DFT results

cubic tungsten in No. 229, kink in a step parallel to the [1-11] direction on the (110) facet, non-reconstructed (11 7 -2) vicinal model, 7.3 Å between kinks, 8.7 Å terraces | GGA-PBEsol (remark: not checked against measurements; depends on the convention for the step's length, here its perpendicular projection) | energy to form one of the step's two kinds of kink: 595 meV